Calculated properties

Calculations on AlCuCaSr (space group R3m, rhombohedral) with r²SCAN+rVV10 yield a colour CIELAB (L*) of 85, a colour CIELAB (a*) of 1, a colour CIELAB (b*) of 6 and a colour CIELAB (C*) of 6. Calculations on Zr6NiN4 (space group Cmcm, orthorhombic) with DFT (r2SCAN) yield a unscreened plasma energy of free electrons of 3.21 eV, a least unscreened plasma energy over polarisations of 2.47 eV, a lowest plasmon of 15.79 eV, a plasmonic quality −ε1/ε2 at 633 nm of 0.32, a sunlight absorbed by an opaque piece of 40 % and a daylight through a 10 nm film of 30 %. With DFT (r2SCAN), we obtain for Mg3Cu8Ge (space group R3m) a field gradient Vzz (Ge) of -0.67 ×10²¹ V/m², a field gradient's asymmetry (Ge) of 0.00, a quadrupole coupling size (Ge) of 3.20 MHz and a highest NQR line (Ge) of 0.533 MHz. With DFT (r2SCAN), we obtain for GaY3OS (space group P2_1/m, monoclinic) a quadrupole coupling size (O) of 0.270 MHz, a highest NQR line (O) of 0.080 MHz, a field gradient Vzz (S) of 0.98 ×10²¹ V/m², a field gradient's asymmetry (S) of 0.55, a quadrupole coupling size (S) of 1.65 MHz and a highest NQR line (S) of 0.863 MHz. With hybrid DFT (HSE06), we obtain for ReCeRa2O6 (space group Fm-3m, cubic) a sizes of the largest moments within atomic spheres (Re) of 1.37 μB. Calculations on V10SrO15 (space group Cmce, orthorhombic) with r²SCAN+U shifted to the HSE06 gap yield a calculated onset above band gap of 0.03 eV, an onset of direct absorption at 10 per μm of 2.02 eV, a direct absorption at 589 nm of 21 per μm and an efficiency of an ideal solar cell 0.5 μm thick by direct absorption of 25.7 %. Calculations on In2Ru3La12 (space group I4/mmm, tetragonal) with DFT (r2SCAN) yield a mean Bader charge (La) of 0.79 e, a mean Bader charge (Ru) of -1.87 e and a mean Bader charge (In) of -1.81 e. With r²SCAN+U, we obtain for AuCoF5 (space group C2/c, monoclinic) a Neel temperature of 22 K, a mean field temperature of 38 K, a Curie Weiss temperature of -25 K, a magnon bandwidth of 7.3 meV, a fastest magnon speed of 3.2 km/s and a slowest magnon speed of 1.2 km/s. With DFT (r2SCAN), we obtain for LaYPtAg (space group F-43m) a states at the Fermi level per eV per atom of its element (La 5d) of 0.80, a states at the Fermi level per eV per atom of its element (La 4f) of 0.10, a states at the Fermi level per eV per atom of its element (Y 4d) of 0.76, a states at the Fermi level per eV per atom of its element (Pt 5d) of 0.23 and a states at the Fermi level per eV per atom of its element (Ag 4d) of 0.067. With DFT (r2SCAN), we obtain for RhScY (space group Pnma, orthorhombic) an interband ε2 (3 eV) of 15 and an interband ε2 (5 eV) of 7.0. Calculations on Fe3TiV2P6O24 (space group P1, triclinic) with hybrid DFT (HSE06) yield a calculated band gap of 1.18 eV. Calculations on BaSr3Zn4 (space group P4/mmm) with DFT (r2SCAN) yield a volume of 30.5 Å³/atom. Calculations on MgAg2Br4 (space group I-42m, tetragonal) with r²SCAN+rVV10 shifted to the HSE06 gap yield a refractive index at long wavelengths of 1.85, an electronic permittivity of 3.44, a refractive index at 589 nm of 1.90, a birefringence at long wavelengths of 0.014, a birefringence at 589 nm of 0.014 and a Abbe number of 25. With DFT (r2SCAN), we obtain for Al15Ga3Cu2La5 (space group I4mm, tetragonal) a calculated band gap of 0.00 eV. Calculations on Ir3NiSb12 (space group R-3, rhombohedral) with r²SCAN+rVV10 yield a mean Bader basin volume (Ni) of 14.3 Å³, a mean Bader basin volume (Ir) of 22.6 Å³ and a mean Bader basin volume (Sb) of 26.1 Å³. With DFT (r2SCAN), we obtain for indium orthotantalate (space group Cmmm, orthorhombic) a nearest neighbours (Ta–O) of 1.96 Å and a nearest neighbours (In–O) of 2.12 Å. Calculations on NiCs6Si2S8 (space group P-1, triclinic) with r²SCAN+rVV10 yield an electron density of states mass of 3.9 m_e, an effective density of conduction states at 300 K of 2e+20 per cm³, a distance to the next conduction band of 1.39 eV, a hole mass of 27 m_e, a hole density of states mass of 16 m_e and an effective density of valence states at 300 K of 1.6e+21 per cm³. With DFT (r2SCAN), we obtain for AgMg4 (space group I4/m, tetragonal) a colour CIELAB (L*) of 95, a colour CIELAB (a*) of 0.00, a colour CIELAB (b*) of -1 and a colour CIELAB (C*) of 1. Calculations on C11H13BrN2O (space group P2_1, monoclinic) with r²SCAN+rVV10 yield an energy above hull of 234 meV/atom, a cohesive energy of 4.72 eV/atom and a density of 1.67 g/cm³. Calculations on Ag2RhLa5 (space group Pnma, orthorhombic) with DFT (r2SCAN) yield an electrons per atom (filled shells, Ag 4d) of 9.7 and a band centre from the Fermi level (filled shells, Ag 4d) of -5.09 eV. With DFT (r2SCAN), we obtain for iridium-193 Mössbauer spectra of Ir2Y2Ge (space group C2/c, monoclinic) an isomer shift against Ir metal (Ir) of 1.23 mm/s. Calculations on Ga2HgLi8 (space group R-3m, rhombohedral) with DFT (r2SCAN) yield a states at the Fermi level of 0.35 per eV per atom. With r²SCAN+SOC, we obtain for Ga2S3 (space group I41md) a valence spin splitting of 0.00 meV and a conduction spin splitting of 0.00 meV. With DFT (r2SCAN), we obtain for Y4CuAu3 (space group Pmm2) an energy of formation of -0.77 eV/atom. Calculations on RbTlGeOSe2 (space group C2/m) with r²SCAN+rVV10 yield a mean Bader charge (Rb) of 0.83 e, a mean Bader charge (Tl) of 0.51 e, a mean Bader charge (Ge) of 1.60 e, a mean Bader charge (O) of -1.29 e and a mean Bader charge (Se) of -0.83 e. With r²SCAN+rVV10, we obtain for Ba2LaAl2P4 (space group C2/m) a nearest neighbours (Al–P) of 2.34 Å, a nearest neighbours (La–P) of 2.96 Å and a nearest neighbours (Ba–P) of 3.26 Å. With r²SCAN+rVV10, we obtain for BiIn3 (space group I4/mmm, tetragonal) a wavelength (dip in reflectance) of 560 nm and a reflectance (dip in reflectance) of 78 %. With DFT (r2SCAN), we obtain for Ni2YSb2 (space group P4/nmm, tetragonal) a volume of 19.2 Å³/atom. Calculations on Sn4PdIr3Ba2 (space group P-4m2, tetragonal) with DFT (r2SCAN) yield a permittivity at 633 nm (ε1) of -4.5 and a permittivity at 633 nm (ε2) of 13. With DFT (r2SCAN), we obtain for ZrYB4 (space group P6/mmm, hexagonal) a states at the Fermi level per eV per atom of its element (Y 4d) of 0.53, a states at the Fermi level per eV per atom of its element (Zr 4d) of 0.43 and a states at the Fermi level per eV per atom of its element (B 2p) of 0.083. With DFT (r2SCAN), we obtain for Pt3PdTl2S6 (space group P-3m1, trigonal) an electrons per atom (filled shells, Tl 6s) of 1.9, a band centre from the valence band top (filled shells, Tl 6s) of -4.96 eV, an electrons per atom (filled shells, Tl 6p) of 1.0, an electrons per atom (filled shells, Pd 4d) of 8.6, a band centre from the valence band top (filled shells, Pd 4d) of -3.91 eV and an electrons per atom (filled shells, Pt 5d) of 8.6. Calculations on HoK3Si3O9 (space group Pmn2_1, orthorhombic) with hybrid DFT (HSE06) (remark: 4f levels left out) yield a calculated least direct gap of 5.49 eV.